Calculated properties

* Nb2O3 (space group C2/c), (110) surface, ending in O over O and Nb: r2SCAN meta-GGA Δz of surface O (positive away from the slab center) -0.05 Å
* YMn2O5 (space group Pbam, orthorhombic), (010) facet, terminated by 2 O, with Y beneath: r2SCAN+U Δz of surface O (positive away from the slab center) -0.04 Å
* BaAu2Se2 (space group I4_1/amd, tetragonal), (001) facet, Se-terminated, with a half layer of Ba and 2 Au beneath: r2SCAN+rVV10 Δz of surface Se (positive away from the slab center) -0.01 Å
* CuIr2O6 (space group P42/mnm), (101) surface, ending in half a plane of Cu over O: r2SCAN meta-GGA Δz of surface Cu (positive away from the slab center) -0.53 Å
* CaCu2O4 (space group Pmna, orthorhombic), (010) facet, terminated by a half layer of O, with Cu beneath: r2SCAN meta-GGA Δz of surface O (positive away from the slab center) -0.44 Å
* CaGa2 (space group P6_3/mmc, hexagonal), (10-12) facet, Ga-terminated, with Ga and 2 Ca beneath: r2SCAN meta-GGA Δz of surface Ga (positive away from the slab center) -0.46 Å
* PrPdPb (space group P-62m, hexagonal), (10-10) facet, Pr-terminated, with Pd beneath: r2SCAN meta-GGA Δz of surface Pr (positive away from the slab center) -0.23 Å
* Gd2Au5Al10Si2 (space group I4/mmm, tetragonal), (101) facet, Al-terminated, with Au and Si beneath: r2SCAN meta-GGA Δz of surface Al (positive away from the slab center) -0.40 Å
* ordered Mg0.25Hg0.25Zn0.5S (space group I-42m, tetragonal), (001) facet, terminated by a half layer of Zn, with 2 S beneath: r2SCAN meta-GGA Δz of surface Zn (positive away from the slab center) -1.07 Å
* pyrite-type ZnSe2 (space group Pa-3), (100) surface, ending in Se over Zn: r2SCAN meta-GGA Δz of surface Se (positive away from the slab center) 0.11 Å
* CaZrO3 (calcium zirconium oxide) (space group R-3, rhombohedral), (01-12) facet, O-terminated, with O and Ca beneath: r2SCAN meta-GGA Δz of surface O (positive away from the slab center) -0.06 Å
* CaZn3(CO3)4 (space group R32, rhombohedral), (01-12) facet, O-terminated, with O, ZnC, O and O beneath: r2SCAN meta-GGA Δz of surface O (positive away from the slab center) -0.01 Å
* Fe2Al9 (space group P2_1/c, monoclinic), (111) facet, Al-terminated, with Al and 2 Al beneath: r2SCAN meta-GGA Δz of surface Al (positive away from the slab center) -0.14 Å
* U4Al7Si5 (space group I4/mmm, tetragonal), (101) facet, terminated by a half layer of Al2Si2, with U2Al beneath: r2SCAN meta-GGA Δz of surface Al (positive away from the slab center) -0.10 Å, Δz of surface Si (positive away from the slab center) -0.43 Å
* NiPt3 (space group P4/mmm, tetragonal), (100) facet, terminated by a half layer of Pt, with NiPt beneath: r2SCAN meta-GGA Δz of surface Pt (positive away from the slab center) -0.23 Å
* La2RhBi4 (space group P-4m2), (100) surface, ending in half a plane of LaBi2 over LaRhBi2: r2SCAN+rVV10 Δz of surface La (positive away from the slab center) -0.31 Å
* hocartite (Ag2FeSnS4), (001) facet, terminated by a half layer of Ag, with 2 S, pattern: 1 of 2 that end so beneath: r2SCAN meta-GGA Δz of surface Ag (positive away from the slab center) -1.18 Å
* BiRhGeO6 (space group P-31c, trigonal), (10-10) facet, terminated by a half layer of Bi2O4, with RhGe beneath: r2SCAN meta-GGA Δz of surface Bi (positive away from the slab center) -0.11 Å
* ZnNi4O5 (space group Immm), (105) surface, ending in ZnNi4O5 over ZnNi4O5: r2SCAN+U Δz of surface O (positive away from the slab center) -0.01 Å, Δz of surface Ni (positive away from the slab center) -0.04 Å, Δz of surface Zn (positive away from the slab center) -0.01 Å
* CoIr (space group I41/amd), (112) surface, ending in CoIr over CoIr: r2SCAN meta-GGA Δz of surface Co (positive away from the slab center) -0.05 Å, Δz of surface Ir (positive away from the slab center) -0.03 Å
* YPtZn (space group Pnma, orthorhombic), (100) facet, Y-terminated, with Zn beneath: r2SCAN meta-GGA Δz of surface Y (positive away from the slab center) -0.20 Å
* ordered Hg0.5Zn0.5Se (space group Pna2_1, orthorhombic), (100) facet, HgZnSe2-terminated, with HgZnSe2 beneath: r2SCAN+rVV10 Δz of surface Se (positive away from the slab center) 0.21 Å, Δz of surface Zn (positive away from the slab center) -0.64 Å, Δz of surface Hg (positive away from the slab center) -0.58 Å
* NiAu2F8 (space group P2_1/c, monoclinic), (001) facet, F-terminated, with F and Au beneath: r2SCAN+U Δz of surface F (positive away from the slab center) -0.76 Å
* Ba6Ga2O (space group P2_1/c, monoclinic), (010) facet, Ba-terminated, with Ba and Ga beneath: r2SCAN meta-GGA Δz of surface Ba (positive away from the slab center) -0.25 Å